According to r2SCAN+rVV10, VPbAs₂Cl₂ (P2/m) (at p = 0.5 GPa) has a magnetization M of 0.24 μ_B/atom.
According to rev-vdW-DF2, BaMnAsCl (Cm) (+2.4% biaxial strain in the (001) plane) has a maximum spin magnetic moment on a single atom of 4.064 μ_B, a total energy per atom referenced to zero strain of 6.511 meV atom⁻¹ and a half-trace of the in-plane stress tensor (compression negative) of 1.520 GPa.
At the PBE level, tin(II) telluride (SnTe) (P6̄m2) shows an electronic density of states near the Fermi level (within about 0.2 eV) of 0.386 states/eV per atom and an average Fermi velocity of 6.472 10⁵ m/s.
According to PBE, YCo₄Ni (P6̄m2) has a magnetization M of 0.98 μ_B/atom.
At the PBE level, Y₂Ni₅Cu₅ (Pmmm) shows a maximum spin magnetic moment on a single atom of 0.000 μ_B.
According to PBE+U, Gd₃Pt₄Ge₄ (I4̄3m) has a magnetization M of 1.99 μ_B/atom.
According to LDA, Na2CoGaO4 (P-3m1) (at 15 GPa) has a cell volume per atom of 8.7 Å3/atom.
According to LDA, FeCo₂ (P6̄m2) (remark: doubtful) has a magnetization M of 0.52 μ_B/atom.